Relaxed structures from a DFT study of interstitial O near the interface of Al2O3 on Ge(001)

They can include metastable forms and reference structures, such as a clean host or a free molecule. Learned potentials proposed many of the starting structures, and made any amorphous part.

A periodic cell (Al52Ge96H4O91), relaxed in r2SCAN:
243
Lattice="11.3521 0 0 0 11.3521 0 0.9681 0.4424 29.8057" pbc="T T T"
O 8.54 8.741 0.076
Ge 5.019 10.578 0.431
Ge 2.062 1.948 0.543
Ge 4.403 4.239 0.502
Ge 7.484 1.425 0.696
Ge 10.597 4.88 0.746
Ge 1.08 6.54 0.837
Ge 7.47 7.447 0.828
Ge 9.889 9.713 0.871
Ge 3.359 0.318 1.909
Ge 5.982 2.939 1.927
Ge 0.299 3.035 1.93
Ge 3.082 5.742 1.978
Ge 5.837 8.8 1.974
Ge 8.851 5.86 2.111
Ge 0.245 8.48 2.081
Ge 8.78 0.064 2.193
Ge 1.76 10.126 3.23
Ge 4.475 7.262 3.342
Ge 10.286 1.556 3.396
Ge 7.343 4.416 3.378
Ge 4.641 1.601 3.511
Ge 1.762 4.306 3.478
Ge 7.338 10.003 3.543
Ge 10.191 7.24 3.63
Ge 0.366 0.14 4.786
Ge 8.804 2.98 4.789
Ge 5.939 5.861 4.79
Ge 3.089 8.69 4.772
Ge 5.989 0.134 4.915
Ge 3.166 2.948 4.917
Ge 0.318 5.753 4.877
Ge 8.772 8.653 4.981
Ge 1.702 7.25 6.244
Ge 4.523 10.06 6.25
Ge 1.736 1.524 6.296
Ge 7.42 1.57 6.279
Ge 4.562 4.434 6.263
Ge 10.219 4.366 6.261
Ge 7.347 7.206 6.313
Ge 10.255 10.113 6.259
Ge 8.843 0.163 7.697
Ge 0.282 2.958 7.677
Ge 5.979 2.997 7.673
Ge 3.132 5.839 7.67
Ge 8.808 5.787 7.682
Ge 0.277 8.651 7.672
Ge 5.937 8.661 7.687
Ge 3.145 11.46 7.701
Ge 4.564 1.555 9.103
Ge 10.24 1.569 9.128
Ge 1.705 4.402 9.088
Ge 7.409 4.379 9.102
Ge 4.535 7.246 9.1
Ge 10.209 7.225 9.111
Ge 1.704 10.056 9.084
Ge 7.387 10.08 9.092
Ge 6.009 0.168 10.54
Ge 3.093 2.943 10.508
Ge 8.805 2.968 10.537
Ge 5.989 5.828 10.462
Ge 11.649 5.816 10.537
Ge 3.097 8.643 10.498
Ge 8.783 8.649 10.526
Ge 11.675 11.493 10.495
Ge 4.56 4.401 11.817
Ge 10.247 4.354 11.948
Ge 4.511 10.08 11.865
Ge 10.229 10.115 11.877
Ge 1.686 1.525 11.996
Ge 7.435 1.568 12.015
Ge 7.348 7.216 11.951
Ge 1.696 7.273 11.971
Ge 5.932 3.051 13.304
Ge 3.176 5.785 13.254
Ge 8.824 5.787 13.325
Ge 5.867 8.669 13.298
Ge 11.618 8.767 13.346
Ge 11.549 2.867 13.446
Ge 3.139 11.434 13.379
Ge 8.949 11.512 13.406
Ge 1.798 4.315 14.626
Ge 7.355 10.088 14.593
Ge 4.649 1.491 14.71
Ge 10.188 7.314 14.688
Ge 7.441 4.338 14.776
Ge 4.471 7.217 14.76
Ge 1.639 10.156 14.902
Ge 10.121 1.625 15.133
Ge 11.768 5.887 15.821
Ge 6.447 0.491 15.963
Ge 6.256 6.073 16.001
Ge 8.549 8.583 16.036
Ge 3.097 2.782 16.076
Ge 2.777 8.379 16.158
Ge 7.929 2.471 16.341
Ge 0.554 0.427 16.541
O 7.453 7.254 16.687
O 1.498 7.064 16.822
H 11.042 5.194 16.987
O 1.759 1.891 17.061
O 6.359 3.129 17.345
O 9.08 9.514 17.386
H 5.952 11.524 17.363
O 3.576 9.167 17.467
O 3.565 3.534 17.622
O 5.761 5.856 17.731
O 8.693 2.309 18.029
O 11.689 10.978 18.052
O 6.462 9.162 18.228
Al 5.235 4.207 18.368
Al 1.825 3.116 18.541
Al 0.988 6.758 18.578
Al 6.566 7.355 18.582
Al 4.764 9.218 18.704
O 1.662 5.07 18.794
Al 7.045 2.391 18.944
O 11.394 3.044 18.941
Al 8.34 9.372 18.998
O 5.783 1.25 19.192
O 1.273 8.322 19.192
O 10.741 6.213 19.306
O 8.119 7.579 19.407
Al 11.691 9.777 19.371
Al 9.852 2.219 19.506
O 5.003 7.715 19.591
O 6.601 3.922 19.695
O 4.336 4.73 19.797
O 10.059 9.155 19.832
Al 11.182 4.573 19.983
O 4.461 10.418 19.964
O 7.714 10.653 20.077
O 2.468 2.97 20.203
Al 6.035 11.306 20.242
O 8.101 1.888 20.329
Al 2.678 4.861 20.312
Al 9.778 7.423 20.327
O 10.261 0.709 20.538
O 9.741 3.752 20.626
O 1.34 10.741 20.649
Al 5.622 4.391 21.087
O 2.922 6.486 21.092
Al 3.059 10.491 21.085
Al 4.428 7.398 21.238
Al 8.568 0.346 21.345
O 1.021 4.922 21.259
O 5.762 6.107 21.471
Al 11.617 0.459 21.637
Al 8.398 3.139 21.578
O 11.158 7.367 21.709
O 8.787 6.925 21.819
Al 2.697 2.39 21.871
Al 1.356 6.561 21.92
O 3.437 0.671 22.016
O 6.633 8.717 21.973
O 3.354 8.997 21.973
O 6.302 11.602 22.013
O 4.554 3.314 22.055
O 0.948 1.913 22.324
O 7.25 4.2 22.348
Al 7.08 6.933 22.275
O 8.839 1.715 22.56
O 8.571 10.417 22.71
O 5.478 8.056 22.769
Al 4.899 0.641 23.053
Al 10.042 7.091 23.06
O 11.319 10.895 23.143
Al 6.864 10.033 23.216
O 2.563 3.266 23.49
O 1.692 6.645 23.571
Al 3.919 9.041 23.696
Al 4.282 3.483 23.807
O 5.146 10.414 23.838
O 7.402 6.433 23.954
Al 9.837 10.271 24.005
Al 0.891 2.698 24.06
Al 7.107 4.574 24.111
O 10.011 8.457 24.173
Al 8.873 1.845 24.275
O 4.821 1.856 24.317
O 10.375 5.785 24.258
O 10.297 2.899 24.45
O 5.291 4.801 24.52
Al 1.104 10.912 24.542
O 7.377 2.754 24.592
O 4.182 7.61 24.617
O 2.638 10.027 24.621
Al 12.128 5.91 24.745
O 7.142 9.134 24.855
O 9.036 11.584 25.006
O 1.334 1.237 25.052
O 0.879 4.23 25.206
Al 9.927 4.401 25.416
Al 7.65 7.464 25.377
Al 4.875 6.337 25.5
O 11.231 10.079 25.557
O 8.147 4.712 25.691
Al 10.732 8.252 25.935
Al 5.174 1.472 26.057
O 12.033 6.979 26.152
O 6.581 11.725 26.179
Al 6.426 9.971 26.318
Al 3.261 10.116 26.345
Al 7.305 3.236 26.352
O 9.054 7.641 26.41
O 3.733 0.566 26.46
O 6.346 6.891 26.479
O 2.769 3.09 26.683
Al 8.399 11.684 26.745
Al 2.133 1.431 26.759
O 5.657 2.977 26.83
O 3.793 5.862 26.808
O 8.501 2.146 26.961
Al 0.911 3.829 26.977
O 2.737 8.521 27.021
O 4.884 9.591 26.988
O 10.448 4.049 27.069
O 1.702 10.969 27.226
Al 2.154 6.832 27.298
O 7.925 9.964 27.346
Al 11.278 10.58 27.429
O 11.94 2.155 27.498
O 10.724 8.915 27.641
O 9.99 11.739 27.582
Al 3.453 4.333 27.662
Al 10.145 2.269 27.785
O 1.763 5.08 27.891
Al 8.997 8.664 27.952
Al 6.398 6.826 28.293
Al 3.883 8.618 28.467
O 6.249 5.191 28.897
O 8.014 7.453 28.9
H 5.539 10.549 28.88
O 2.619 1.353 29.005
O 2.57 7.305 29.006
Al 2.145 11.031 28.996
O 5.265 7.802 29.093
H 10.977 5.053 29.182
O 11.778 10.791 29.304
O 3.959 3.764 29.398
O 9.633 2.59 29.459
O 3.299 9.918 29.501
O 7.323 0.749 29.677

A periodic cell (Al52Ge96H4O91), relaxed in r2SCAN:
243
Lattice="11.3521 0 0 0 11.3521 0 0.9681 0.4424 29.8057" pbc="T T T"
O 8.519 8.743 0.073
Ge 5.013 10.58 0.423
Ge 2.059 1.956 0.537
Ge 4.399 4.243 0.481
Ge 7.475 1.43 0.684
Ge 10.597 4.885 0.73
Ge 1.081 6.546 0.815
Ge 7.453 7.44 0.815
Ge 9.871 9.706 0.872
Ge 3.356 0.322 1.901
Ge 5.977 2.945 1.915
Ge 0.297 3.041 1.922
Ge 3.079 5.745 1.964
Ge 5.829 8.8 1.967
Ge 8.848 5.86 2.096
Ge 0.24 8.478 2.071
Ge 8.773 0.07 2.184
Ge 1.756 10.127 3.221
Ge 4.47 7.262 3.335
Ge 10.284 1.559 3.387
Ge 7.343 4.416 3.369
Ge 4.639 1.605 3.502
Ge 1.761 4.31 3.469
Ge 7.334 10.005 3.534
Ge 10.188 7.237 3.62
Ge 0.365 0.142 4.778
Ge 8.803 2.981 4.782
Ge 5.939 5.861 4.781
Ge 3.086 8.69 4.764
Ge 5.986 0.136 4.907
Ge 3.165 2.951 4.908
Ge 0.317 5.754 4.871
Ge 8.772 8.655 4.97
Ge 1.701 7.25 6.239
Ge 4.522 10.06 6.243
Ge 1.736 1.526 6.288
Ge 7.421 1.57 6.273
Ge 4.564 4.435 6.256
Ge 10.22 4.366 6.255
Ge 7.348 7.207 6.305
Ge 10.255 10.113 6.251
Ge 8.845 0.163 7.691
Ge 0.284 2.958 7.672
Ge 5.981 2.997 7.668
Ge 3.134 5.84 7.665
Ge 8.81 5.789 7.676
Ge 0.278 8.653 7.668
Ge 5.939 8.661 7.68
Ge 3.145 11.46 7.695
Ge 4.567 1.553 9.097
Ge 10.244 1.567 9.124
Ge 1.709 4.401 9.083
Ge 7.413 4.379 9.098
Ge 4.538 7.246 9.095
Ge 10.212 7.225 9.107
Ge 1.706 10.057 9.081
Ge 7.39 10.079 9.087
Ge 6.013 0.167 10.535
Ge 3.097 2.941 10.504
Ge 8.81 2.967 10.533
Ge 5.992 5.828 10.458
Ge 11.653 5.816 10.533
Ge 3.102 8.645 10.494
Ge 8.787 8.65 10.524
Ge 11.678 11.493 10.495
Ge 4.566 4.397 11.812
Ge 10.256 4.351 11.945
Ge 7.353 7.215 11.948
Ge 4.515 10.082 11.864
Ge 10.232 10.115 11.879
Ge 1.692 1.524 11.997
Ge 7.441 1.565 12.011
Ge 1.702 7.273 11.966
Ge 3.18 5.78 13.246
Ge 5.939 3.046 13.3
Ge 8.831 5.783 13.319
Ge 5.874 8.671 13.295
Ge 11.627 8.768 13.345
Ge 11.559 2.867 13.45
Ge 3.147 11.435 13.384
Ge 8.954 11.515 13.41
Ge 1.809 4.314 14.631
Ge 7.359 10.09 14.596
Ge 4.659 1.493 14.716
Ge 4.479 7.209 14.745
Ge 10.198 7.308 14.681
Ge 7.456 4.326 14.77
Ge 1.647 10.156 14.908
Ge 10.132 1.627 15.143
Ge 11.772 5.881 15.824
Ge 6.456 0.493 15.974
Ge 6.266 6.062 15.981
Ge 8.563 8.579 16.024
Ge 3.117 2.791 16.091
Ge 2.783 8.363 16.144
Ge 7.938 2.473 16.365
Ge 0.576 0.44 16.556
O 7.468 7.244 16.667
O 1.504 7.059 16.819
H 11.05 5.189 16.993
O 1.779 1.907 17.076
O 6.381 3.124 17.368
O 9.103 9.505 17.376
H 5.949 11.523 17.369
O 3.592 9.13 17.456
O 3.592 3.544 17.635
O 5.785 5.844 17.711
O 8.712 2.316 18.049
O 11.718 10.998 18.074
O 6.48 9.152 18.201
Al 5.26 4.216 18.385
Al 6.601 7.343 18.546
Al 1.854 3.14 18.561
Al 1.012 6.756 18.584
Al 4.784 9.17 18.686
O 1.702 5.084 18.803
Al 7.056 2.396 18.973
O 11.422 3.055 18.968
Al 8.35 9.365 18.983
O 5.783 1.264 19.224
O 1.284 8.328 19.185
O 10.77 6.204 19.324
O 8.149 7.568 19.381
Al 11.705 9.78 19.375
Al 9.876 2.215 19.521
O 5.055 7.669 19.569
O 6.622 3.943 19.716
O 4.379 4.759 19.818
O 10.071 9.161 19.826
O 4.455 10.386 19.926
Al 11.212 4.572 20.025
O 7.713 10.65 20.047
O 2.501 2.998 20.217
Al 6.025 11.278 20.224
O 8.117 1.877 20.341
Al 2.724 4.913 20.326
Al 9.806 7.431 20.312
O 10.273 0.691 20.539
O 9.778 3.731 20.67
O 1.356 10.701 20.687
Al 5.64 4.41 21.124
O 2.976 6.559 21.079
Al 3.09 10.474 21.078
O 1.072 4.956 21.278
Al 4.544 7.485 21.273
Al 8.565 11.655 21.34
Al 11.622 0.447 21.647
Al 8.419 3.108 21.598
O 5.696 6.115 21.662
O 11.199 7.385 21.721
O 8.814 6.953 21.792
Al 2.73 2.387 21.869
Al 1.418 6.602 21.922
O 3.445 0.645 22.015
O 6.298 8.513 22.043
O 3.488 8.987 21.998
O 6.252 11.495 22.004
O 4.574 3.294 22.057
Al 7.112 6.971 22.244
O 0.969 1.9 22.321
O 7.268 4.192 22.331
O 8.829 1.66 22.568
O 8.504 10.331 22.672
Al 10.057 7.1 23.045
Al 4.892 0.565 23.073
Al 6.762 9.854 23.089
O 11.257 10.903 23.15
O 2.587 3.244 23.5
O 1.762 6.676 23.583
Al 4.311 3.439 23.808
O 4.732 7.343 23.843
Al 3.794 9.066 23.752
O 7.444 6.427 23.92
O 5.091 10.323 23.86
Al 0.899 2.705 24.049
Al 9.755 10.248 23.97
Al 7.124 4.578 24.088
O 10.404 5.789 24.227
O 10.006 8.453 24.17
O 4.834 1.804 24.312
Al 8.87 1.832 24.281
O 10.292 2.904 24.421
O 5.317 4.745 24.537
O 7.379 2.757 24.572
O 2.563 10.083 24.621
Al 1.021 10.945 24.559
Al 12.151 5.923 24.724
O 7.114 9.099 24.831
O 9.023 11.565 24.996
O 1.293 1.256 25.068
O 3.881 7.838 25.072
O 0.881 4.239 25.188
Al 7.659 7.452 25.349
Al 9.938 4.407 25.39
Al 4.886 6.318 25.429
O 11.208 10.071 25.584
O 8.157 4.715 25.671
Al 10.727 8.254 25.935
Al 5.174 1.462 26.061
O 12.038 6.985 26.136
O 6.574 11.717 26.175
Al 7.303 3.239 26.327
Al 6.412 9.961 26.282
O 6.327 6.889 26.431
O 9.051 7.629 26.4
Al 3.233 10.159 26.356
O 3.712 0.587 26.459
O 2.755 3.092 26.677
O 3.791 5.842 26.745
Al 8.389 11.671 26.733
Al 2.111 1.442 26.77
O 5.66 2.968 26.825
O 8.505 2.142 26.922
Al 0.909 3.838 26.968
O 10.447 4.056 27.047
O 2.721 8.54 27.008
O 4.866 9.629 26.996
O 1.686 10.979 27.235
Al 2.156 6.829 27.282
O 7.913 9.949 27.322
Al 11.259 10.569 27.44
O 11.929 2.169 27.511
Al 3.461 4.332 27.638
O 9.977 11.737 27.584
O 10.714 8.898 27.654
Al 10.133 2.273 27.772
O 1.77 5.089 27.878
Al 8.983 8.654 27.939
Al 6.388 6.822 28.254
Al 3.89 8.638 28.45
O 6.227 5.19 28.862
O 8.002 7.442 28.884
H 5.535 10.551 28.871
O 2.607 1.357 29.005
O 2.582 7.31 28.984
Al 2.128 11.037 29.005
O 5.267 7.807 29.058
H 10.975 5.049 29.168
O 11.763 10.787 29.307
O 9.606 2.605 29.437
O 3.956 3.765 29.383
O 3.287 9.921 29.492
O 7.317 0.75 29.668

A periodic cell (Al52Ge96H4O91), relaxed in r2SCAN:
243
Lattice="11.3521 0 0 0 11.3521 0 0.9681 0.4424 29.8057" pbc="T T T"
O 8.502 8.737 0.074
Ge 5.009 10.578 0.415
Ge 2.054 1.969 0.523
Ge 4.387 4.242 0.464
Ge 7.467 1.426 0.685
Ge 10.591 4.885 0.72
Ge 1.077 6.545 0.797
Ge 7.437 7.431 0.812
Ge 9.856 9.697 0.879
Ge 3.349 0.327 1.889
Ge 5.967 2.945 1.905
Ge 0.289 3.042 1.914
Ge 3.072 5.743 1.954
Ge 5.819 8.798 1.964
Ge 8.841 5.855 2.089
Ge 0.233 8.47 2.066
Ge 8.762 0.066 2.186
Ge 1.749 10.126 3.212
Ge 4.462 7.258 3.331
Ge 10.278 1.556 3.381
Ge 7.336 4.412 3.362
Ge 4.633 1.603 3.495
Ge 1.754 4.308 3.461
Ge 7.325 9.999 3.533
Ge 10.182 7.229 3.616
Ge 0.36 0.139 4.772
Ge 8.796 2.977 4.778
Ge 5.933 5.857 4.776
Ge 3.078 8.688 4.759
Ge 5.978 0.133 4.903
Ge 3.159 2.949 4.902
Ge 0.311 5.748 4.868
Ge 8.767 8.649 4.966
Ge 1.695 7.247 6.236
Ge 4.516 10.056 6.239
Ge 10.25 10.108 6.247
Ge 1.732 1.522 6.284
Ge 7.415 1.565 6.269
Ge 4.559 4.43 6.252
Ge 10.214 4.36 6.252
Ge 7.344 7.202 6.301
Ge 8.84 0.158 7.688
Ge 0.28 2.953 7.67
Ge 5.976 2.993 7.665
Ge 3.129 5.837 7.661
Ge 8.806 5.784 7.673
Ge 0.273 8.649 7.665
Ge 5.935 8.657 7.677
Ge 3.14 11.457 7.692
Ge 4.563 1.548 9.095
Ge 10.24 1.562 9.122
Ge 1.704 4.396 9.081
Ge 7.409 4.374 9.095
Ge 4.535 7.241 9.092
Ge 10.208 7.22 9.105
Ge 1.702 10.052 9.078
Ge 7.386 10.074 9.086
Ge 6.009 0.162 10.534
Ge 3.093 2.936 10.502
Ge 8.807 2.962 10.532
Ge 5.988 5.823 10.456
Ge 11.649 5.812 10.533
Ge 3.098 8.64 10.491
Ge 8.784 8.644 10.523
Ge 11.675 11.488 10.493
Ge 4.563 4.39 11.812
Ge 10.251 4.346 11.945
Ge 7.349 7.209 11.947
Ge 4.511 10.076 11.863
Ge 10.234 10.107 11.878
Ge 1.689 1.518 11.996
Ge 7.44 1.559 12.011
Ge 1.703 7.267 11.966
Ge 3.181 5.774 13.249
Ge 5.937 3.041 13.301
Ge 8.825 5.777 13.32
Ge 5.869 8.664 13.294
Ge 11.629 8.761 13.347
Ge 11.557 2.863 13.448
Ge 3.144 11.429 13.385
Ge 8.955 11.507 13.407
Ge 1.808 4.309 14.632
Ge 7.36 10.08 14.59
Ge 4.659 1.486 14.717
Ge 10.197 7.301 14.678
Ge 7.444 4.327 14.774
Ge 4.478 7.204 14.753
Ge 1.649 10.15 14.914
Ge 10.131 1.622 15.139
Ge 11.765 5.871 15.826
Ge 6.459 0.483 15.968
Ge 6.265 6.064 16.002
Ge 8.555 8.563 16.02
Ge 3.117 2.785 16.092
Ge 2.778 8.35 16.154
Ge 7.937 2.47 16.357
Ge 0.576 0.437 16.557
O 7.484 7.224 16.67
O 1.49 7.053 16.822
H 11.041 5.174 16.991
O 1.782 1.9 17.08
O 6.384 3.132 17.36
O 9.085 9.496 17.372
H 5.953 11.494 17.358
O 3.578 9.08 17.488
O 3.589 3.542 17.637
O 5.772 5.85 17.734
O 8.717 2.313 18.041
O 11.714 10.991 18.072
O 6.453 9.111 18.22
Al 5.258 4.209 18.392
Al 1.86 3.142 18.564
Al 1.005 6.757 18.588
Al 6.573 7.32 18.616
Al 4.761 9.127 18.728
O 1.705 5.088 18.814
Al 7.066 2.396 18.961
O 11.427 3.053 18.961
Al 8.343 9.343 18.979
O 5.789 1.266 19.196
O 1.278 8.325 19.197
O 10.764 6.198 19.323
O 8.144 7.553 19.399
Al 11.696 9.778 19.377
Al 9.883 2.206 19.513
O 6.629 3.936 19.708
O 5.048 7.661 19.658
O 4.378 4.73 19.837
O 10.064 9.152 19.821
O 4.449 10.394 19.919
Al 11.218 4.569 20.022
O 7.711 10.637 20.029
O 2.493 2.999 20.225
Al 6.028 11.275 20.187
O 8.12 1.871 20.336
Al 2.725 4.921 20.34
Al 9.804 7.425 20.321
O 10.27 0.682 20.533
O 9.79 3.718 20.668
O 1.348 10.706 20.69
Al 5.657 4.375 21.126
O 2.985 6.547 21.123
Al 3.086 10.491 21.063
O 1.066 4.96 21.285
Al 8.544 11.647 21.332
Al 4.558 7.456 21.401
Al 8.443 3.089 21.6
O 5.747 6.072 21.639
Al 11.61 0.447 21.652
O 11.191 7.385 21.711
O 8.811 6.962 21.81
Al 2.722 2.382 21.87
Al 1.412 6.606 21.932
O 3.454 0.654 22.003
O 3.474 9.022 22.017
O 6.288 11.527 21.961
O 4.607 3.24 22.066
O 6.265 8.493 22.101
O 0.969 1.893 22.334
O 7.29 4.156 22.339
Al 7.114 6.958 22.267
O 8.849 1.64 22.566
O 8.495 10.321 22.67
Al 4.938 0.643 23.018
Al 10.065 7.1 23.051
Al 6.76 9.858 23.094
O 11.247 10.909 23.162
O 2.59 3.257 23.489
O 1.697 6.725 23.6
O 4.608 6.972 23.643
Al 3.756 9.252 23.734
Al 4.316 3.425 23.812
O 5.111 10.406 23.827
O 7.438 6.404 23.934
Al 9.744 10.242 23.969
Al 0.901 2.716 24.054
Al 7.142 4.542 24.091
O 10.384 5.783 24.234
O 10.001 8.453 24.176
O 4.827 1.8 24.326
Al 8.881 1.817 24.279
O 10.294 2.899 24.423
O 7.39 2.723 24.581
O 5.361 4.665 24.566
Al 0.989 10.976 24.584
Al 12.126 5.926 24.735
O 2.544 10.135 24.66
O 4.091 7.873 24.777
O 7.095 9.09 24.826
O 9.018 11.554 25.003
O 1.284 1.278 25.089
O 0.878 4.243 25.189
Al 4.892 6.281 25.346
Al 7.651 7.443 25.35
Al 9.931 4.398 25.395
O 11.198 10.073 25.598
O 8.156 4.693 25.677
Al 10.714 8.257 25.942
Al 5.169 1.454 26.071
O 12.012 6.984 26.148
O 6.572 11.713 26.185
Al 7.295 3.223 26.333
Al 6.411 9.958 26.279
O 6.308 6.869 26.405
O 9.038 7.629 26.403
Al 3.212 10.179 26.392
O 3.706 0.594 26.493
O 2.751 3.101 26.672
O 3.754 5.864 26.65
Al 8.384 11.671 26.745
Al 2.108 1.455 26.799
O 5.655 2.954 26.843
O 8.5 2.139 26.944
Al 0.908 3.846 26.972
O 2.721 8.538 26.979
O 4.856 9.616 26.956
O 10.446 4.059 27.052
O 1.67 10.986 27.246
Al 2.147 6.842 27.257
O 7.908 9.944 27.323
O 11.928 2.182 27.532
Al 11.249 10.564 27.454
Al 3.467 4.358 27.602
O 9.974 11.739 27.593
O 10.703 8.894 27.662
Al 10.131 2.277 27.784
O 1.78 5.102 27.867
Al 8.973 8.648 27.945
Al 6.377 6.815 28.228
Al 3.88 8.626 28.428
O 6.195 5.185 28.83
O 7.989 7.431 28.879
H 5.535 10.543 28.864
O 2.598 1.358 29.001
O 2.582 7.31 28.965
O 5.263 7.806 29.032
Al 2.117 11.038 29.016
H 10.972 5.049 29.156
O 11.754 10.781 29.319
O 3.944 3.776 29.364
O 9.608 2.607 29.451
O 3.289 9.921 29.463
O 7.317 0.743 29.661
